DFT results

## La-Cu-Bi compound La5Cu2Bi [I4/mcm, no. 140]
DFT (PBEsol) results
DOS within ~0.4 eV of EF: 1.276 states/eV per atom

## Tl3Cs2IBr4 [Cm, no. 8]
HSE06 hybrid DFT results
ρ: 4.895 g cm⁻³
mean NN distance: 3.386 angstrom
cell length a: 17.80 angstrom
b lattice parameter: 4.918 angstrom
c: 12.68 angstrom
angle between the a and c axes of the conventional cell: 125.9 deg